First-principles data

The As(N)-V(Ga) complex in GaN (charge -2, spin 1/2, about Cs symmetry, nucleus: Ga with 4 N at 1.87 to 1.97 Å, 3.38 Å from the atom with the most spin, mean of 2 alike) was studied in r²SCAN on HSE06 geometries (remark: the isotropic part lacks core polarization; in a test radical the isotropic part was over 25% off the all-electron value), where its ⁶⁹Ga isotropic hyperfine coupling equals -23.2 MHz and its ⁶⁹Ga anisotropic hyperfine parameter b (A∥ = a + 2b) equals -0.29 MHz.